Compound  System  Theory  Remark  Result
HCOOH* → HCOO* + H* step on the (211) facet of Rh precovered with 1.7 hfac per nm²  1.78 nm² cell, hfac: hexafluoroacetylacetonate  r2SCAN+rVV10//rev-vdW-DF2  the same calculation in rev-vdW-DF2 missed its lab check on clean surfaces' barriers; the layer has a lower arrangement that the search missed; the search may have missed a lower arrangement of the layer; any barrier to entering the layer is left out; the slab's lower magnetic state isn't used  apparent activation barrier, referenced to the gas-phase reactant -0.84 eV
CH<sub>3</sub>OH* → CH<sub>3</sub>O* + H* on Mo(321) precovered with 6.3 I/nm²  supercell area of 1.11 nm²  RPBE//rev-vdW-DF2  the layer rearranges into a higher form than its reference, and a lower one may exist; any barrier to entering the layer is left out  apparent activation barrier, referenced to the gas-phase reactant 0.82 eV
CH<sub>3</sub>CH(CH<sub>3</sub>)OH* → CH<sub>3</sub>CH(CH<sub>2</sub>)OH* + H* on Ru(0001) precovered with 9.8 O/nm²  supercell area of 1.02 nm²  rev-vdW-DF2  this method missed its lab check on clean surfaces' barriers; the barrier may be too high, as the path starts above the reactants' lowest state; any barrier to entering the layer is left out  apparent activation barrier, referenced to the gas-phase reactant -0.24 eV
the reaction IrCl(CO)3* → IrCl(CO)2* + CO* on Ir(111) precovered with 7.8 Si per nm²  1.03 nm² cell  r2SCAN+rVV10//rev-vdW-DF2  the same calculation in rev-vdW-DF2 missed its lab check on clean surfaces' barriers; the barrier may be far too high, as the path may not begin at the reactant's lowest pose; only an estimate, as no saddle converged  apparent activation barrier, referenced to the gas-phase reactant -2.61 eV; difference in gas-referenced transition-state energy between the covered and clean surfaces (covered − clean) 1.32 eV